First-principles data

ωB97M-V//ωB97X-D3(BJ) gives gaseous MoMeF4 (name: tetrafluoro(methyl)molybdenum) a weight of Mo-centered 4d orbitals in the relaxed anion's excess-electron orbital of 75 %, a weight of F-centered 2p orbitals in the relaxed anion's excess-electron orbital of 18 %, a proportion of the added electron's orbital lying outside the occupied shells of the free atoms at the optimized anion geometry of 4 % and an excess-electron orbital RMS radius (optimised anion) of 1.3 Å.
ωB97M-V//ωB97X-D3(BJ) predicts that gaseous Mo(NH2)4 (name: tetraamidomolybdenum) (remark: a ground state's spin is unsure) has a weight of Mo-centered 4d orbitals in the relaxed anion's excess-electron orbital of 72 %, a weight of Mo-centered 5s orbitals in the relaxed anion's excess-electron orbital of 22 %, a weight of N-centered 2p orbitals in the relaxed anion's excess-electron orbital of 4 % and an excess-electron orbital RMS radius (optimised anion) of 1.6 Å.
ωB97M-V//ωB97X-D3(BJ) gives gaseous Mo(iPrCp)H2 (name: dihydrido(isopropylcyclopentadienyl)molybdenum) (remark: a ground state's spin is unsure) a weight of Mo-centered 4d orbitals in the relaxed anion's excess-electron orbital of 70 %, a weight of C-centered 2p orbitals in the relaxed anion's excess-electron orbital of 25 %, a proportion of the added electron's orbital lying outside the occupied shells of the free atoms at the optimized anion geometry of 4 % and an excess-electron orbital RMS radius (optimised anion) of 1.8 Å.
ωB97M-V//ωB97X-D3(BJ) predicts that gaseous MoBr(CO)2 (name: bromodicarbonylmolybdenum) has a weight of Mo-centered 4d orbitals in the relaxed anion's excess-electron orbital of 54 %, a weight of O-centered 2p orbitals in the relaxed anion's excess-electron orbital of 21 %, a weight of C-centered 2p orbitals in the relaxed anion's excess-electron orbital of 18 %, a weight of Br-centered 4p orbitals in the relaxed anion's excess-electron orbital of 5 % and an excess-electron orbital RMS radius (optimised anion) of 1.8 Å.
ωB97M-V//ωB97X-D3(BJ) predicts that gaseous MoCpCl(CO) (name: carbonylchloro(cyclopentadienyl)molybdenum) has a weight of Mo-centered 4d orbitals in the relaxed anion's excess-electron orbital of 62 %, a weight of C-centered 2p orbitals in the relaxed anion's excess-electron orbital of 14 %, a weight of O-centered 2p orbitals in the relaxed anion's excess-electron orbital of 12 %, a weight of Cl-centered 3p orbitals in the relaxed anion's excess-electron orbital of 7 % and an excess-electron orbital RMS radius (optimised anion) of 1.8 Å.
ωB97M-V//ωB97X-D3(BJ) predicts that gaseous MoMeCl3 (name: trichloro(methyl)molybdenum) has a weight of Mo-centered 4d orbitals in the relaxed anion's excess-electron orbital of 69 %, a weight of Cl-centered 3p orbitals in the relaxed anion's excess-electron orbital of 26 % and an excess-electron orbital RMS radius (optimised anion) of 1.7 Å.
ωB97M-V//ωB97X-D3(BJ) gives gaseous MoH(CO)2 (name: dicarbonylhydridomolybdenum) (remark: a ground state's spin is unsure) a weight of Mo-centered 4d orbitals in the relaxed anion's excess-electron orbital of 59 %, a weight of O-centered 2p orbitals in the relaxed anion's excess-electron orbital of 21 %, a weight of C-centered 2p orbitals in the relaxed anion's excess-electron orbital of 17 % and an excess-electron orbital RMS radius (optimised anion) of 1.7 Å.
ωB97M-V//ωB97X-D3(BJ) gives gaseous MoO2ClBr (name: bromochlorodioxomolybdenum) a weight of Mo-centered 4d orbitals in the relaxed anion's excess-electron orbital of 60 %, a weight of O-centered 2p orbitals in the relaxed anion's excess-electron orbital of 17 %, a weight of Br-centered 4p orbitals in the relaxed anion's excess-electron orbital of 9 %, a weight of Cl-centered 3p orbitals in the relaxed anion's excess-electron orbital of 8 %, a proportion of the added electron's orbital lying outside the occupied shells of the free atoms at the optimized anion geometry of 5 % and an excess-electron orbital RMS radius (optimised anion) of 1.7 Å.
ωB97M-V//ωB97X-D3(BJ) predicts that gaseous MoClBr (name: bromochloromolybdenum) has a weight of Mo-centered 4d orbitals in the relaxed anion's excess-electron orbital of 76 %, a weight of Br-centered 4p orbitals in the relaxed anion's excess-electron orbital of 12 %, a weight of Cl-centered 3p orbitals in the relaxed anion's excess-electron orbital of 10 % and an excess-electron orbital RMS radius (optimised anion) of 1.6 Å.
ωB97M-V//ωB97X-D3(BJ) predicts that gaseous MoCpCl(CO)3 (name: tricarbonylchloro(cyclopentadienyl)molybdenum) has a weight of Mo-centered 4d orbitals in the relaxed anion's excess-electron orbital of 36 %, a weight of C-centered 2p orbitals in the relaxed anion's excess-electron orbital of 32 %, a weight of Cl-centered 3p orbitals in the relaxed anion's excess-electron orbital of 14 %, a weight of O-centered 2p orbitals in the relaxed anion's excess-electron orbital of 11 % and an excess-electron orbital RMS radius (optimised anion) of 2.3 Å.